Simulation summary

gaseous Rh(MeCp)(CO), name: carbonyl(methylcyclopentadienyl)rhodium
functional: binary-encounter-Bethe (BEB) theory on Hartree-Fock orbitals with an ωB97M-V threshold
remark: not checked against measurements; Hartree-Fock's electronic state may differ from DFT's; a ground state's spin is unsure
total electron-impact ionization cross section at 8 eV: 0.314 Å²
total electron-impact ionization cross section at 10 eV: 0.966 Å²
total electron-impact ionization cross section at 12 eV: 1.98 Å²
total electron-impact ionization cross section at 15 eV: 3.88 Å²
total electron-impact ionization cross section at 20 eV: 7.95 Å²
total electron-impact ionization cross section at 30 eV: 14.4 Å²

amorphous In-Ga-Zn oxide (In:Ga:Zn = 1:3:2), O atom (bonded to 1 In, 1 Ga and 2 Zn; 3.05 Å from the defect) at an O vacancy (charge +2; the missing O was bonded to 1 In, 1 Ga and 1 Zn; nearest metals Zn at 2.4 Å, In at 2.5 Å, Ga at 2.8 Å, Zn at 3.1 Å and Zn at 3.3 Å)
functional: DFT-r2SCAN
remark: such values missed their lab check; a learned potential made the glass
quadrupole coupling C_Q of ¹⁷O: -1.99 MHz
field-gradient asymmetry η: 0.81

amorphous InGaZnO<sub>4</sub> cooled from the melt at 3 K/ps, Ga atom (bonded to 5 O; 3.31 Å from the defect) at an O vacancy holding one H (charge +1; as H on metal; the missing O was bonded to 1 In, 1 Ga and 2 Zn; nearest metals Zn at 1.8 Å, In at 2.2 Å, Zn at 2.3 Å, Zn at 3.0 Å and Ga at 3.1 Å)
functional: LAK on r2SCAN geometries
remark: such values missed their lab check; a learned potential made the glass
quadrupole coupling C_Q of ⁷¹Ga: 7.8 MHz

CH<sub>2</sub>CH<sub>2</sub>CHCHCH<sub>2</sub>CHCHCH ring adsorbed on Al/Ir-terminated IrAl(110)
functional: RPBE//rev-vdW-DF2
remark: the same calculation in rev-vdW-DF2 missed its lab check
formation energy (against CH4(g) and H2(g)): 9.87 eV